First-principles data

Within DFT-r2SCAN, trigonal SnPtSSe3 (space group P3m1) is found to have a density of electronic states g(E) within roughly 0.4 eV on either side of the Fermi level of 0.137 states/eV per atom.

A substitutional P impurity at the Se site (P_Se) in umangite (Cu3Se2) (x_P = 25%) was studied in revPBE (remark: doubtful: the average over energy may be far from the value at the Fermi level itself, and can even change the other way), where its density of electronic states g(E) within roughly 0.4 eV on either side of the Fermi level equals 0.526 states/eV per atom.

Within WC, a (010)-oriented orthorhombic NiP surface (space group Pbca) (thickness t = 10.3 Å) is found to have a density of electronic states g(E) within roughly 0.4 eV on either side of the Fermi level of 0.456 states/eV per atom.

A substitutional Co impurity at the Zn site (Co_Zn) in orthorhombic Zn2C (space group Pnnm) (1-in-16 replacement) was studied in DFT-r2SCAN, where its density of electronic states g(E) within roughly 0.4 eV on either side of the Fermi level equals 0.167 states/eV per atom.